First-principles data

compound, space group, case, method, strain energy [meV per atom], average in-plane stress (σxx + σyy)/2 (tensile > 0) [GPa]
NbMo6, R-3m, +2.4% biaxial strain in the (0001) plane, MACE-MPA-0 (machine-learned potential), 19.76, 8.130